ordered Mg₀.₅Zn₂.₅Hf₂ (110) (space group P4/mmm, no. 123), film thickness 9.1 Å by HSE06 => density of states within about 0.2 eV of the Fermi level 0.521 states/eV per atom
ScAlGe, (100) film, about 8 Å thick (on the ordered crystal's own axes), with Tl for the outermost Al by PBEsol => density of states within about 0.2 eV of the Fermi level 0.531 states/eV per atom
Hf₄GaGeC₂ (space group P6̄m2, no. 187), Zr atom occupying a Hf lattice site (site 2 of 2), 1/16 substitution by HSE06 (remark: doubtful: it includes the strain energy of another functional's geometry) => substitution energy -0.04 eV
NiCu3Al2 (space group P3m1), Pt substituting for Ni (next to 6 Cu and 6 Ni), 16.7% Pt by PBEsol (remark: doubtful) => net spin moment of the cell 0.392 μB, largest spin moment on one atom 0.165 μB
Mg₂Pt₉Ag (space group P4/mmm, no. 123), Cu atom occupying a Mg lattice site, 1/4 substitution by rev-vdW-DF2 (remark: doubtful: it includes the strain energy of another functional's geometry) => substitution energy 2.00 eV
Ta₂CrSe₆ (space group C2/m, no. 12), 2D slab, 1-layer-thick film by r2SCAN+rVV10 => work function 5.00 eV
Rb₂CuTaSe₄ (space group Fddd, no. 70) by HSE06 => formation energy -1.11 eV/atom
Ga5AlAsSb5 (space group Pm), Sn substituting for Ga (site 5 of 5), 1 in 20 by HSE06 (remark: doubtful) => substitution energy 0.92 eV
SrPtCuAl₅ (010) (space group Imm2, no. 44), film thickness 7.3 Å by r2SCAN => surface energy 1.30 J/m2
Ru₂NiGeSi₂ (110) (space group P4/mmm, no. 123), film thickness 6.3 Å by BEEF-vdW (remark: doubtful: it includes the strain energy of another functional's geometry) => surface energy 1.11 J/m2
V₃Ir (110) (space group Fm3̄m, no. 225), film thickness 10.5 Å by r2SCAN+rVV10 => theoretical band gap 0.00 eV [measured: bulk V3Ir (A15, Pm-3n): band gap 0 eV (a metal, no gap)]
MgRh₂Ni (100) (space group I4̄m2, no. 119), film thickness 5.6 Å by vdW-DF (remark: doubtful: it includes the strain energy of another functional's geometry) => surface energy 1.74 J/m2